Simulation summary

Within WC, Hf2TiC3 (Immm) (remark: doubtful: it includes the strain energy of another functional's geometry) is found to have an energy of mixing from TiC and HfC in the Fm-3m structure of 49.16 meV/atom.